Task: estimate the vdW-DF-cx result for a nanosheet of P-copper tungsten sulfide (4 monolayers).
Answer: electron affinity 4.38 eV

Task: estimate the r2SCAN+D3(BJ) result for a nanosheet of tin tetrafluoride in I4/mmm (4 monolayers).
Answer: electron affinity 6.93 eV

Q: What does HSE06@PBE give for a sheet of HfSSe in P3m1 (3 layers) (remark: doubtful)?
A: The electron affinity is 4.69 eV.

Task: estimate the PBE+D3(BJ) result for a nanosheet of ordered Sn0.5Ge0.5S2 in P2/m (2 monolayers).
Answer: electron affinity 5.60 eV

Q: What does DFT (r2SCAN) give for the (110) surface of rock-salt YN in Fm-3m (8.6 Å film)?
A: The electron affinity is 2.45 eV.

Q: What does DFT (PBE) give for a (010) slab of cotunnite-type lead difluoride (film thickness 7.7 Å)?
A: The electron affinity is 2.39 eV.

Task: estimate the DFT (LDA) result for a nanosheet of AlB3N4.
Answer: electron affinity 1.71 eV

Task: estimate the PBEsol+D3(BJ) result for the (11-20) surface of Al3InAsSb3 in R3m (8.7 Å film).
Answer: electron affinity 4.20 eV

Task: estimate the revTPSS result for a film with its surfaces parallel to the (11-20) planes of aluminium nitride (~8 Å thick, outermost Al replaced by In).
Answer: electron affinity 3.92 eV

Task: estimate the r2SCAN+rVV10 result for a nanosheet of GeI2LaY in R3m (thickness 1 layer) (remark: doubtful).
Answer: electron affinity 4.50 eV

Q: What does rev-vdW-DF2 give for a nanosheet of alpha-stannous oxide in P4/nmm (4 monolayers)?
A: The electron affinity is 3.95 eV.
When SnO (P4/nmm) is measured, the electron affinity is 3.8 eV (printed film about 4 nm thick, UPS).

Task: estimate the DFT (LDA) result for a nanosheet of Br6GeZn in R3 (3 monolayers) (remark: doubtful).
Answer: electron affinity 5.86 eV

Q: What does DFT (PBEsol) give for a (010) slab of ordered Sc0.5Ga0.5N in Pmc2_1 (film thickness 17.8 Å)?
A: The electron affinity is 2.13 eV.

Q: What does HSE06@PBE give for a nanosheet of MoSSe (at an in-plane biaxial strain of +1%) (remark: doubtful)?
A: The electron affinity is 3.31 eV.

Q: What does DFT (r2SCAN) give for a (11-20) slab of ordered Cd0.5Hg0.5Te in R3m (film thickness 7.0 Å)?
A: The electron affinity is 3.96 eV.

Task: estimate the DFT (r2SCAN) result for a (11-20) slab of AsCd2Cl in P3m1 (film thickness 4.5 Å).
Answer: electron affinity 3.63 eV

Q: What does DFT (r2SCAN) give for a nanosheet of Br8CoZn3?
A: The electron affinity is 5.27 eV.

Q: What does PW91 give for a nanosheet of SeTeW (remark: doubtful)?
A: The electron affinity is 3.87 eV.

Q: What does DFT (r2SCAN) give for the (11-20) surface of NbSiC2 in P3m1 (4.8 Å film)?
A: The electron affinity is 4.30 eV.

Task: estimate the revTPSS result for a film with its surfaces parallel to the (110) planes of N2ScY (t_film ≈ 10 Å, surface ∥ parent {100}_cubic, outermost Y → In).
Answer: electron affinity 3.69 eV

Task: estimate the r2SCAN+rVV10 result for a nanosheet of boron nitride in P-6m2 (2 monolayers) (remark: doubtful).
Answer: electron affinity 1.02 eV
Experimentally, BN (cubic, F-43m) has an electron affinity of -0.3 eV.

Task: estimate the PBE+D4 result for a (110) film of InAs (about 9 Å thick).
Answer: electron affinity 4.02 eV

Task: estimate the PBE+D3(BJ) result for a nanosheet of SSeSn in P3m1 (3 monolayers) (remark: doubtful).
Answer: electron affinity 5.52 eV

Task: estimate the WC result for a (001) slab of monoclinic aluminium niobate (film thickness 18.7 Å).
Answer: electron affinity 4.02 eV